First-principles data

Q: What does LAK on r2SCAN geometries give for an O atom (bonded to 2 Ga and 1 Zn; 2.58 Å from the defect) at an O vacancy (charge 0; the missing O was bonded to 1 In, 1 Ga and 2 Zn; nearest metals Ga at 1.5 Å, In at 1.9 Å, Zn at 2.2 Å, Zn at 2.5 Å and In at 3.5 Å) in amorphous InGaZnO4 quenched at 270 K/ps (remark: such values missed their lab check; a learned potential made the glass)?
A: The C_Q (e²qQ/h) of ¹⁷O is 5.63 MHz.